First-principles data

BEEF-vdW gives neutral antisite Ag on the Ga sublattice (Ag_Ga) (site 1 of 2) in SnGa3Ag12 (P4/mmm, tetragonal) (32-site supercell) (remark: doubtful) an electronic density of states near the Fermi level (within about 0.4 eV) of 0.332 states/eV per atom. In experiments on undoped ZnCu2GeSe4 (phase not stated), the band gap is 1.6 eV (direct). DFT-r2SCAN predicts that a Li-on-Cu substitution (Li_Cu) in stannite-type ZnCu2GeSe4 (substitution level 1/8) has a calculated largest gap near EF of 0.209 eV and a calculated electronic gap between occupied and empty levels of 0.209 eV. B1WC predicts that V substituting for Ge in Ag2ZnGeTe4 (I-4) (1 in 4) has a calculated largest gap near EF of 0.671 eV, a total spin moment ms of the cell of 1 μB and a largest local spin magnetic moment μ_spin of 1.768 μB. PET-OMat-S (machine-learned potential) predicts that a (010) slab of Al2InSb3 (Imm2, orthorhombic) (film thickness 20.0 Å) has a surface energy γ of 0.52 J/m². rVV10 gives a nanosheet of TiP2S6 (R3, rhombohedral) (1-layer) a mh* (harmonic average over directions) of 1.105 m_0. DFT-r2SCAN predicts that Au2La3Si4 (C2/m, monoclinic) has a calculated band gap Eg of 0.00 eV. HISS predicts that the neutral Zn self-interstitial (Zn_i) in ordered Cd0.75Zn0.25S (Amm2, orthorhombic) (32-site supercell) has a calculated largest gap near EF of 1.361 eV and a calculated electronic gap between occupied and empty levels of 1.161 eV. revTPSS predicts that TiWSiGe3 (C2, monoclinic) has a 589 nm reflectivity of 55.36 %, an index of refraction at 589 nm of 4.183, an absorption index k at 589 nm of 3.258, an index of refraction at 193 nm of 1.828 and an absorption index k at 193 nm of 3.630. DFT-r2SCAN gives Ni3Cu2Ge2 (R-3m, rhombohedral) a volume per atom of 12.1 A^3/atom. DFT-HSE06 gives a (110) slab of Ti5Te4 (I4/m, tetragonal) (film thickness 7.1 Å) (remark: doubtful: it includes the strain energy of another functional's geometry) a surface energy γ of 0.35 J/m². vdW-DF-C09 gives a Pt-on-Pd substitution (Pt_Pd) (11-fold site) in AuPd5As (P4/mmm, tetragonal) (substitution level 1/20) (remark: doubtful: it includes the strain energy of another functional's geometry) a substitutional energy of 0.25 eV. HSE03 gives a (100) slab of Al8W3 (C2/m, monoclinic) (film thickness 4.5 Å) an E_vac − EF of 4.07 eV. DFT-PBEsol predicts that PtCoW (Imm2, orthorhombic) has a polycrystalline shear wave velocity of 2.754 km s⁻¹ and a θD^el of 385.2 K. DFT-HSE06 gives LiNaTe (P-62m, hexagonal) a calculated largest gap near EF of 3.079 eV and a calculated electronic gap between occupied and empty levels of 3.079 eV. DFT-PBEsol gives Bi substituting for Mg (site 2 of 3) in Mg3Cd3SSe5 (Cm) (1 in 9) (remark: doubtful: the moment doesn't fit the electron count, so bands are partly filled on this k-mesh) a total spin moment ms of the cell of 0.750 μB and a largest local spin magnetic moment μ_spin of 0.217 μB. PET-MAD-S 1.6 (machine-learned potential) predicts that a (100) slab of Zn2CuAg (I-4m2, tetragonal) (film thickness 9.3 Å) has a surface energy γ of 1.24 J/m². DFT-r2SCAN gives a (100) slab of In2Hg2Sr (I4/mmm, tetragonal) (film thickness 9.1 Å) an E_vac − EF of 3.72 eV. HISS predicts that Ga3Pt4HfCa2 (P-4m2, tetragonal) has an electronic density of states near the Fermi level (within about 0.4 eV) of 0.389 states/eV per atom. DFT-r2SCAN gives a Si-on-C substitution (Si_C) in Ag3NaK2C6N6 (P-31m, trigonal) (substitution level 1/12) a substitutional energy of 1.67 eV. revTPSS gives Al4NbZr (F-43m, cubic) an electronic density of states near the Fermi level (within about 0.4 eV) of 0.426 states/eV per atom. DFT-r2SCAN predicts that Sb substituting for Sn (next to 4 Sn and 2 Te) in Sn3Te (P4/mmm) (1 in 24) has an a of 4.394 Å, a unit-cell parameter c of 6.225 Å, a ⟨d⟩ from the doped site to its 6 NNs of 3.106 Å and a volume change per atom of 0.157 %. r2SCAN+D3(BJ)-ATM gives a neutral vacant Mg site (Va_Mg) in ordered Rb0.5Na0.5MgBi (P4mm, tetragonal) (pure-element reservoirs, 24-atom supercell) an E_form of 2.22 eV. DFT-PBEsol predicts that a neutral vacant Sc site (Va_Sc) in InSc (P4/mmm, tetragonal) (Sc-rich environment, 32 atoms per supercell) has an E_form of 1.54 eV. rev-vdW-DF2 gives a (100) slab of Ga2PdHf (Pnma, orthorhombic) (film thickness 6.5 Å) (remark: doubtful: it includes the strain energy of another functional's geometry) a surface energy γ of 1.67 J/m².